Calculated properties

formula	symmetry	case	functional	remark	result
CdHg2ZnTe4	P-4m2	-2% biaxial strain in the (110) plane	DFT-HSE06	-	lowest optical phonon at the zone centre (negative if imaginary) 24.72 cm⁻¹
Mg5CdTe6	Pm	-	DFT-HSE06	-	calculated band gap 2.83 eV
BaSrSn	P4/nmm	-	DFT-PBEsol	-	lowest optical phonon at the zone centre (negative if imaginary) 38.37 cm⁻¹
Ga2In2As2PSb	P2	-	optPBE-vdW	-	calculated band gap 0.00 eV
B₂PAs	P-4m2	at p = 16 GPa	DFT-r2SCAN	without LO-TO splitting	highest zone-center phonon 837 cm⁻¹
SbInSe₂Te	Cm	-	HSE12	-	calculated band gap 0.47 eV
FrK₃F₄	Cmmm	-	DFT-r2SCAN	-	formation energy -2.84 eV per atom
MgAuGaSe₃	Cm	-	PET-MAD-S 1.6 (machine-learned potential)	-	volume 25.2 Å³ per atom